formula  space group  system  method  remark  defect formation enthalpy ΔH_f [eV]
cubic Sn3CaBa4O12  No. 229  neutral O vacancy (VO) (next to 1 Ca and 1 Sn), supercell size: 40 atoms, reference: pure elements  OFR2  doubtful: it includes the strain energy of another functional's geometry  0.12
Ca3Ga4Al2  C2/m  neutral O interstitial, 27-atom cell, from the pure elements  DFT-PBEsol  -  -4.19
cubic RhFe7  No. 229  neutral antisite Fe on the Rh sublattice (FeRh), rhodium-rich, 32 atoms/cell  DFT-PBEsol  -  -0.16
orthorhombic CoGeTe  No. 61  neutral antisite Te on the Co sublattice (TeCo), supercell size: 24 atoms, reference: pure elements  DFT-PBEsol  -  3.52